Computed values

Compound	Symmetry	Case	Functional	E_vac − EF [eV]
Ta3B2(301) slab	P4/mbm	-	r²SCAN	4.18
ScCo2Si2(001) slab	I4/mmm	non-spin-polarized	PBEsol	3.34
Zr3BSe2	P63/mmc	(10-12) surface	r²SCAN	3.07
YMnCo4	I-4m2	(100) surface	r²SCAN	3.44